Simulation summary

At the r2SCAN+rVV10 level, an antipolar Pbca Hf0.5Zr0.5O2 (100) slab in vacuum (6 cation layers) (indices based on a 10.0 × 5.2 × 5.1 Å unit cell, alternating Hf/Zr layers, 2 substitution(s) of 2 F for one O per 27 Å² on each side) (remark: not checked against measurements) shows a surface stress component parallel to the 5.06 Å lattice vector (positive = tensile) of 1.26 N/m, a surface stress f⊥ (perpendicular to the 5.06 Å cell edge, positive for tension) of 2.20 N/m and a shear surface stress abs(f12) (axis 1 along the 5.06 Å lattice vector) of 0.00 N/m.
According to rev-vdW-DF2, the surface step CH3N(C)CH2CH(CH3)O* + O* → CH3N(C)CH2CH(CH2)O* + OH* on the (111) face of nickel has a breaking C-H bond distance at the TS of 1.52 Å, a H–O distance in the transition state, forming bond of 1.16 Å, a modulus of the imaginary harmonic frequency of the transition structure on a rigid slab of 1120 cm⁻¹, a net adsorbate charge at the transition state from Bader analysis of -1.54 e and a ZPE correction to Ea,fwd of -0.18 eV.
According to rev-vdW-DF2, Ru(acac)3 adsorbed on bare Ru(0001) (coverage 0.63 per nm², intact) (remark: the same calculation in r2SCAN+rVV10 missed its lab check; partly dissociated, with a bond stretched by over 18%) has a binding energy to the surface (negative if bound) of -3.74 eV.
According to PBEsol ΔSCF on HSE06 geometries, a Hf atom (bonded to 7 O at 1.91 to 2.48 Å; 2.2 Å from the defect's centre; 1.1 Å into the orthorhombic Hf0.5Zr0.5O2 from the interface) at an O vacancy (charge +2; 1.8 Å into the orthorhombic Hf0.5Zr0.5O2 from the interface) in a stack of interface model of orthorhombic Hf0.5Zr0.5O2(100) on a-SiO2 (remark: atoms' shifts narrowly missed their lab check; one small model of the interface; the alloy is an ordered stand-in; the frozen core made Hf's shifts 21% too large in test molecules) has a core-level Hf 4f binding-energy shift (relative to the mean line inside the orthorhombic Hf0.5Zr0.5O2 without the defect) of 0.64 eV, an initial-state part of the Hf 4f shift (relative to the mean line inside the orthorhombic Hf0.5Zr0.5O2 without the defect) of 0.55 eV and a Hf 4f ΔBE, final-state part (ref. mean line inside defect-free o-Hf0.5Zr0.5O2) of 0.09 eV.
At the PBEsol ΔSCF on r2SCAN+rVV10 geometries level, a surface F atom (bonded to Al, and to Al of the adsorbate; 0.4 Å above the adsorbate-free surface's top heavy atom) beside intact adsorbed AlEt3 on amorphous Al2O3 with 7.2 F per nm² (coverage 0.90 per nm²) (remark: its lab check passed, but had no case like this; one small patch, and a learned potential made the glass; the surface is metastable, as it has a lower form; partly dissociated, with a bond stretched by over 18%; a bond of the surface opens) shows a binding energy Eb of the fluorine 1s level with respect to the vacuum level of the surface without adsorbates (calibrated to one measured line) of 693.54 eV.
According to r2SCAN with semicore states, an O atom (bonded to 4 Zn at 1.92 to 1.99 Å) in In-Zn-O in the amorphous phase (In:Zn at. ratio 1:1) (no defects, quench #4) (remark: such values missed their lab check; a learned potential made the glass) has a ¹⁷O NMR quadrupolar coupling parameter C_Q of -1.11 MHz.
At the B3LYP-D4/C-PCM level, the second intermediate in the aqueous cleavage of the Zn-O bond of Zn(OH)(H2O)2-OIn(OH)2(H2O) (a cluster model of an oxide of In, Ga, Zn or Sn, such as IGZO or ITO) by oxalic acid (3 further explicit waters, etchant at 1 mol/L, a path on which the metal first binds the new group; at this point: with the bond whole and a new group other than water on the metal) shows an interatomic distance r(Zn-O) for the bond to the departing group of 1.994 Å.
At the DFT (LDA) level, a van der Waals stack of 5 MoS2 sheets in the order AbA, CaC, AcA, CbC, BcB (atomic planes listed from the bottom, A/B/C for anions and a/b/c for cations) (remark: not checked against measurements) shows a vdW gap d_vdW between layers 1 and 2 from the bottom (atomic plane to atomic plane) of 2.896 Å, a vdW gap d_vdW between layers 2 and 3 from the bottom (atomic plane to atomic plane) of 2.929 Å, a vdW gap d_vdW between layers 3 and 4 from the bottom (atomic plane to atomic plane) of 2.898 Å and a vdW gap d_vdW between layers 4 and 5 from the bottom (atomic plane to atomic plane) of 2.925 Å.
At the ωB97X-D3(BJ) level, gaseous Mo(SiH3O)(OH)Br2 shows a dipole moment μ of 1.79 D.
At the PBE0-D3(BJ)//ωB97X-D3(BJ) level, the gas-phase dissociative electron attachment e⁻ + GeMe3(OPh) → GeMe2(OPh)⁻ + CH3 (remark: not checked against measurements) shows a minimum energy thermochemically required for the reaction at 0 K of 1.40 eV.
At the DD-RSH-CAM level, F on C's site in 4H-SiC [P63mc] (on the 2b site with 4 Si neighbours at a mean 1.88 Å) (remark: a charge may not be stable) shows an emission bandwidth at 300 K for electron capture by a center of charge +2 of 0.48 eV.
At the PBE0-D3(BJ)//ωB97X-D3(BJ) level, the reactant complex of the gas-phase protolysis TiBr4 + HCOOH → Ti(HCOO)Br3 + HBr (singlet) (remark: not checked against measurements) shows a relative enthalpy at 298 K (vs. separated reactants) of -34.7 kJ/mol.
According to r2SCAN+rVV10, the reaction RuCp2 → Ru(C5H5)* + C5H5* (dissociative adsorption) on Ir(111), with a quarter layer of O in fcc hollows (2×2) (A = 1.02 nm² per surface cell) (remark: the saddle covers only part of the step) has a ZPE shift of the forward reaction barrier, from the adsorbed state of 0.02 eV and a zero-point correction to ETS, with the separated reactants as the zero of energy of -0.08 eV.
According to r2SCAN-D4//PBE0-D3(BJ), the gas-phase reaction Sn(OH)3 → Sn(OH)2 + OH (remark: not checked against measurements) has a reaction enthalpy for bond cleavage at 298 K of 186.3 kJ/mol.
At the r2SCAN on r2SCAN+rVV10 geometries level, reacted O2 (split into 2 × O (on Ge)) on unpassivated germanium (100) in the p(2×2) tilted-dimer structure (coverage = 0.78/nm2) (remark: other products may be lower) shows an adsorbate-induced VL shift vs. the surface before adsorption of 0.22 eV.
At the RPBE//rev-vdW-DF2 level, HCN adsorbed on Si-terminated IrSi(011) (axes b < a < c) (remark: the same calculation in rev-vdW-DF2 missed its lab check on binding energies) shows a free energy of adsorption with harmonic vibrational contributions at 200 °C and 10 Pa of 0.58 eV, a free energy of adsorption with harmonic vibrational contributions at 300 °C and 10 Pa of 0.84 eV and a free energy of adsorption with harmonic vibrational contributions at 400 °C and 10 Pa of 1.09 eV.